DFT results

Crystal; Space group; System; Theory; Remark; Lowest optical phonon at the zone centre (negative if imaginary) [cm⁻¹]
Mo2RuNi; P4/mmm; -; PET-OMat-S (machine-learned potential); -; 138.0
orthorhombic GeTe; -; -; rVV10; doubtful: a label or description may not fit the structure that was computed; 25.56
monoclinic IrSnTe (iridium tin telluride); P2₁/c; -3% biaxial strain in the (001) plane; DFT (PBEsol); -; 67.67
rhombohedral BaY₂Si₆ (barium yttrium silicide); R-3m; -; PET-OMat-S (machine-learned potential); -; -60.35
trigonal AlPSiS; P3m1; -; PET-OMat-S+D3(BJ) (machine-learned potential); -; 76.33
Si2S3O; C2; +3% biaxial strain in the (010) plane, other dimensions held; DFT (r2SCAN); -; 98.11
Ag2TeF6; R-3; -; HSE06+D3(BJ); -; -202.9
hexagonal AlInO₃ (aluminum indium oxide); P6₃/mmc; -; DFT (PBEsol); -; -174.9
LuTi2Ga4; I4/mmm; +3.6% uniaxial strain along [001], other dimensions held; DFT (PBEsol); -; 64.89
trigonal Sn₂Ge₇Si₃; P3m1; +4.5% shear strain between [1-100] and [11-20]; PET-OMat-S (machine-learned potential); -; 34.68
monoclinic Cu2GeS3; Cc; +0.75% biaxial strain in the (001) plane; DFT (PBEsol); -; 65.75
L12 FePd₃; -; at 5 GPa; DFT (PBEsol); -; 143.7